DFT results

| compound | space group | functional | remark | phonon-limited electrical resistivity along a at 373 K [μΩ-cm] | electron-phonon resistivity at 373 K along [010] [μΩ-cm] | phonon-limited electrical resistivity along c at 373 K [μΩ-cm] | average electrical resistivity over crystal directions at 373 K, phonon scattering only [μΩ-cm] |
|---|---|---|---|---|---|---|---|
| orthorhombic TaIr | Pmma | RPBE + Boltzmann transport | the same calculation in r2SCAN missed its lab check; the phonons aren't converged; the lattice has imaginary phonons at 295 K in one or more functionals | 77.4 | 43.3 | 43.7 | 50.9 |